Within DFT-r2SCAN, double perovskite OsYBa₂O₆ is found to have a formation energy of -2.78 eV atom⁻¹.
Within DFT-r2SCAN, Ga₂CuLiO₄ (P3̄m1) is found to have a formation energy of -1.84 eV atom⁻¹.
Within DFT-r2SCAN, Ba2SrIrO6 (C2/m) is found to have a formation energy of -2.31 eV atom⁻¹.
PtBaSi (Cmce) was studied in DFT-r2SCAN, where its formation energy equals -1.01 eV atom⁻¹.
Na₂B₅C₂N₃ (C222₁) was studied in DFT-r2SCAN, where its formation energy equals -0.78 eV atom⁻¹.
Hf₂Lu₄C₅ (P3̄m1) was studied in DFT-r2SCAN, where its formation energy equals -0.63 eV atom⁻¹.
MgPtB₂O₆ (R3̄) was studied in DFT-r2SCAN, where its formation energy equals -2.13 eV atom⁻¹.
Within DFT-r2SCAN, cubic antiperovskite BiSr₃N is found to have a formation energy of -1.07 eV atom⁻¹.
IrNi₃Y₃ (R3̄) was studied in DFT-r2SCAN, where its formation energy equals -0.39 eV atom⁻¹.
Experiment gives WO3 (P21/c) a formation enthalpy of -847.9 kJ/mol (298 K). Within DFT-r2SCAN, WO₃ (tungstia) (Ima2) is found to have a formation energy of -2.30 eV atom⁻¹.
BeSi₁₆C₁₃N₂ (Pm) was studied in DFT-r2SCAN, where its formation energy equals -0.21 eV atom⁻¹.
HgTa₄C₂PS₂ (P6̄m2) was studied in DFT-r2SCAN, where its formation energy equals -0.82 eV atom⁻¹.
Ta₄Si₂C₃ (P3̄m1) was studied in DFT-r2SCAN, where its formation energy equals -0.49 eV atom⁻¹.
Ta₃TiCu₃O₁₁ (R3̄c) was studied in r2SCAN+U, where its formation energy equals -2.54 eV atom⁻¹.
PrErS3 (P21/m) was studied in DFT-r2SCAN, where its formation energy equals -2.41 eV atom⁻¹.
As measured, BeO (α, P63mc) has a formation enthalpy of -145.4 kcal/mol (298 K). BeO (beryllium monoxide) (R3m) was studied in DFT-r2SCAN, where its formation energy equals -2.98 eV atom⁻¹.
In₃AgTe₂Se₃ (P1) was studied in r2SCAN+rVV10, where its formation energy equals -0.51 eV atom⁻¹.
Hf₃CuNa₅Te₃O₁₈ (P1̄) was studied in DFT-r2SCAN, where its formation energy equals -2.12 eV atom⁻¹.
Mo₂₄Se₃₁ (R3) was studied in DFT-r2SCAN, where its formation energy equals -0.57 eV atom⁻¹.
Mo₂BiO₆ (C2/c) was studied in DFT-r2SCAN, where its formation energy equals -1.89 eV atom⁻¹.
Within DFT-r2SCAN, Rb₅SiO₅H (C2/m) is found to have a formation energy of -1.97 eV atom⁻¹.
Ca4Al6O12S (I-43m) was studied in DFT-r2SCAN, where its formation energy equals -3.24 eV atom⁻¹.
Within r2SCAN+rVV10, Tc₂Mo₄K₃Sb₃Se₃ (Amm2) is found to have a formation energy of -0.50 eV atom⁻¹.
HgGeSiO₅ (C2/c) was studied in DFT-r2SCAN, where its formation energy equals -1.87 eV atom⁻¹.